reaction Mo(CH2CHCH2)Cp(CO)2* → Mo(CH2CHCH2)(CO)2* + (Cp)* on Mo(321) / rev-vdW-DF2 / magnitude of the TS imaginary frequency with the slab atoms held fixed 67 cm^-1 / net QTAIM charge on the adsorbate in the transition state -3.30 e / zero-point vibrational energy correction to the forward reaction barrier -0.09 eV
Ta(CH3)2(NH2)Cl2* dissociation into Ta(CH3)(NH2)Cl2* + CH3* on the nitrogen-terminated (10-11) surface of ε-TaN / rev-vdW-DF2 / magnitude of the TS imaginary frequency with the slab atoms held fixed 95 cm^-1 / net QTAIM charge on the adsorbate in the transition state -0.85 e
reaction Ir(CH2CHCHCH2)(Cp)* → Ir(CH2CHCCH2)(Cp)* + H* on Ir(211) / rev-vdW-DF2 (remark: the barrier may be too low, as DFT didn't follow the whole path; DFT didn't follow the whole path) / magnitude of the TS imaginary frequency with the slab atoms held fixed 666 cm^-1 / net QTAIM charge on the adsorbate in the transition state -0.24 e / zero-point vibrational energy correction to the forward reaction barrier -0.13 eV